Calculations on initially bare Cu(100), after adsorbing 11.8 H per nm² (1.01 nm² cell) with RPBE//r2SCAN+rVV10 (remark: r2SCAN+rVV10 missed its lab check on level shifts) yield a work function of 4.54 eV and a ΔWF vs. unmodified surface of 0.19 eV. Calculations on fluorine at an interstitial site in zinc-blende Si₀.₅Ge₀.₅ (F4̄3m) (an ordered alloy, net spin 0 μB at charge +1 and 1 μB at charge 0) with HISS (remark: the same atoms are lower as another defect; one charge is never the lowest (negative U); from an extrapolated curve; such values missed their lab check) yield a relaxation energy in charge state 0, from the equilibrium geometry of charge state +1 of 0.24 eV and a Huang–Rhys S of the final charge state 0 after a vertical transition at the geometry of charge state +1 of 14. Calculations on the Al adatom on the CsCl-type RuAl(111) surface with Al termination (ideal cut, lowest-energy termination) with r2SCAN + transition-state theory with r2SCAN vibrations (remark: this method missed its lab check on pure metals' adatoms; this ideal face wouldn't be stable in equilibrium; uses lower magnetic states in which it wasn't relaxed) yield a lg D_defect (D in cm²/s, 300 °C) of -10.4. With HSE06 (partly with r2SCAN force constants) + T-matrix and Boltzmann transport, we obtain for germanium substituting for indium in rhombohedral ZnInGaO₄ (R3m) (ordered model, charge +1, no free-carrier scattering, 1e20 defects/cm³) (remark: the same calculation in r2SCAN missed its lab check on dopants that give free carriers; the real, disordered material conducts heat much less well) a mean phonon-defect scattering rate τ⁻¹ at 0.5 THz from the mass perturbation VM alone of 0.0019 ns⁻¹, a mean phonon-defect scattering rate τ⁻¹ at 1 THz from the mass perturbation VM alone of 0.030 ns⁻¹, a mean phonon-defect scattering rate τ⁻¹ at 1.5 THz from the mass perturbation VM alone of 0.16 ns⁻¹, a mean phonon-defect scattering rate τ⁻¹ at 2 THz from the mass perturbation VM alone of 0.45 ns⁻¹, a mean phonon-defect scattering rate τ⁻¹ at 3 THz from the mass perturbation VM alone of 10 ns⁻¹ and a mean phonon-defect scattering rate τ⁻¹ at 4 THz from the mass perturbation VM alone of 8.8 ns⁻¹.